Task: estimate the DFT (r2SCAN) result for the (10-10) surface plane of hexagonal LaRhHg (space group P-62m, #189).
Answer: electron work function 3.06 eV